Ca-Au-Sn compound CaAu3Sn3 (P21/m, no. 11), (010) slab, 7.0 Å film by r2SCAN+SOC (remark: doubtful: it includes the strain energy of another functional's geometry) => surface formation energy 0.54 J m-2
TiRh2 (Cmmm), (010) surface, 11.8 Å film by DFT-HSE06 (remark: doubtful: it includes the strain energy of another functional's geometry) => surface formation energy 2.62 J m-2
Ba-Mg-Au-Zn compound BaMgAu2Zn2 (P-3m1, no. 164), (10-10) slab, 11.7 Å film by HISS (remark: doubtful: it includes the strain energy of another functional's geometry) => surface formation energy 1.00 J m-2
Co-Ga compound Co3Ga (I4/mmm, no. 139), (100) slab, 3.6 Å film by PET-OMat-S (machine-learned potential) => surface formation energy 1.91 J m-2
Mg-Y compound Mg5Y (R32, no. 155), (10-10) slab, 8.0 Å film by vdW-DF-C09 (remark: doubtful: it includes the strain energy of another functional's geometry) => surface formation energy 1.04 J m-2
SrLaCuSe3 (strontium lanthanum copper selenide) (P21/m, no. 11), (010) slab, 4.1 Å film by SG4 (remark: doubtful: it includes the strain energy of another functional's geometry) => surface formation energy 0.53 J m-2
Ca2MgSe3 (calcium magnesium selenide) (Immm, no. 71), (100) slab, 8.1 Å film by PBEsol+D3(BJ) (remark: doubtful: it includes the strain energy of another functional's geometry) => surface formation energy 1.10 J m-2
Sr-Mg-Pt-Sn compound Sr2MgPt2Sn3 (Cm, no. 8), (010) slab, 6.6 Å film by DFT-PBEsol => surface formation energy 0.99 J m-2
Mg-Ir-Ag compound Mg6Ir2Ag (P-3m1, no. 164), (10-10) slab, 7.9 Å film by DFT-HSE06 (remark: doubtful: it includes the strain energy of another functional's geometry) => surface formation energy 1.36 J m-2
Ir-Co compound Ir3Co (Imm2, no. 44), (100) slab, 8.1 Å film by DFT-r2SCAN (remark: doubtful: it includes the strain energy of another functional's geometry) => surface formation energy 3.07 J m-2
MgCoAs (magnesium cobalt arsenide) (Pnma, no. 62), (010) slab, 3.9 Å film by DFT-r2SCAN => surface formation energy 1.14 J m-2
Ir2Zn2B (iridium zinc boride) (P4/mbm, no. 127), (100) slab, 8.5 Å film by DFT-PBEsol => surface formation energy 2.63 J m-2
CdZn2S3 (cadmium zinc sulfide) (P31m, no. 157), (10-10) slab, 11.7 Å film by DFT-PBEsol => surface formation energy 0.41 J m-2
MgPtAs (magnesium platinum arsenide) (F-43m, no. 216), (110) slab, 8.6 Å film by vdW-DF3-opt2 (remark: doubtful: it includes the strain energy of another functional's geometry) => surface formation energy 1.02 J m-2
HfTaC2 (hafnium tantalum carbide) (P4/nmm, no. 129), (100) slab, 4.8 Å film by DFT-HSE06 (remark: doubtful: it includes the strain energy of another functional's geometry) => surface formation energy 3.89 J m-2
Sc-Co compound Sc4Co (I4/m, no. 87), (101) slab, 5.9 Å film by PET-OMat-S (machine-learned potential) => surface formation energy 0.91 J m-2